{"compound": "Ba2HfZrO6", "space_group": "P4/mmm", "system": "F substituting for O (next to 1 Hf and 1 Zr), 4.17% F", "method": "r2SCAN", "lattice parameter along the a axis [Å]": 4.189, "lattice parameter c [Å]": 8.430, "avg. dopant–NN distance (2 neighbors) [Å]": 2.230, "change in average atomic volume [%]": 0.466}
{"compound": "WSiGe", "space_group": "Pmmn", "system": "(010) surface, 8.1 Å film", "method": "r2SCAN", "γ_surf [J/m²]": 2.0}
{"compound": "MgSn₃O₄", "space_group": "#107", "method": "SevenNet-0+D3(BJ) (machine-learned potential)", "Hill-averaged shear modulus G_H [GPa]": 12.31, "Hill-averaged Young's modulus [GPa]": 31.84, "elastic stiffness c11 [GPa]": 135.0, "elastic stiffness c12 [GPa]": 3.56, "elastic stiffness c13 [GPa]": 1.07, "elastic stiffness c33 [GPa]": 22.71}
{"compound": "IrInBi", "space_group": "#216", "system": "(110) face, 9.1 Å thin film", "method": "LDA", "γ_surf [J/m²]": 1.0}
{"compound": "NbSTe", "space_group": "R3m", "system": "sheet, 1 layer", "method": "LDA", "DOS near E_F (about ±0.2 eV) [states/eV per atom]": 0.909}
{"compound": "wurtzite CdTe", "space_group": "P63mc", "system": "(10-10) surface, 4.0 Å film", "method": "PBEsol+D3(BJ)", "electron affinity (EA) [eV]": 3.8, "experimental value": "CdTe (zinc blende, F-43m): electron affinity = 4.28 eV (300 K)"}
{"compound": "MgCd₂ZnS₄", "space_group": "#156", "system": "ε_biaxial = +0.5%, strain plane (0001)", "method": "PBEsol", "lattice parameter along the a axis [Å]": 4.019, "lattice parameter c [Å]": 13.11}
{"compound": "ZrTiSi2", "space_group": "Pmn21", "system": "(100) surface, 7.5 Å film", "method": "LDA", "DOS near E_F (about ±0.2 eV) [states/eV per atom]": 0.573}